Simulation summary

Within r2SCAN, orthorhombic Ge2InY2 (Cmmm, orthorhombic) is found to have a mean E_vac for a set of vacancies of 0.79 eV.
Within r2SCAN, tetragonal HfIr4Y3 (P4/mmm, tetragonal) is found to have a cell volume per atom of 19.3 Å3/atom.
orthorhombic LaO3Rh (Pnma, orthorhombic) was studied in r2SCAN, where its D_calc equals 7.68 g cm⁻³, its energy relative to competing phases equals -70 meV per atom and its E_coh equals 5.97 eV per atom. In experiments on LaO3Rh (Pnma), the density is 7.866 g/cm³ (perovskite, from unit-cell volume).
Within r²SCAN+rVV10, monoclinic Al2MnSi (P2_1/c, monoclinic) is found to have a formation enthalpy of -0.16 eV per atom.
Within r²SCAN+rVV10, Bi3Se2 (R-3m) is found to have a computed band-gap energy of 0.00 eV.
orthorhombic AuBa3In (Pnma, orthorhombic) was studied in r2SCAN, where its computed band-gap energy equals 0.00 eV.
triclinic Ag16Al15S24SbSe8 (P1, triclinic) was studied in r²SCANh, where its computed band-gap energy equals 2.43 eV.
rhombohedral HSe2V (R3m, rhombohedral) was studied in r²SCAN+rVV10, where its magnetization M equals 0.00 μB per atom.